DFT results

Crystal; System; Functional; Remark; Defect-induced shift of the same atom's O K-edge onset [eV]; Shift in the center of gravity of the O K-edge absorption relative to the same atom without the defect [eV]
non-crystalline InGaZnO4; "O atom (neighbours Zn at 1.85 Å (which has 3 O), Ga at 1.92 Å (4 O), Zn at 2.14 Å (4 O), In at 2.41 Å (6 O); 1.92 Å from the defect) at an O vacancy (charge +2; the missing O was bonded to 1 Ga and 2 Zn; nearest metals Zn at 2.0 Å, Zn at 2.0 Å, Ga at 2.6 Å, Ga at 2.9 Å and In at 3.7 Å)"; LAK with a full core hole on r2SCAN geometries; "such values missed their lab check; a learned potential made the glass; includes a lasting rearrangement of the glass"; 0.27; -0.19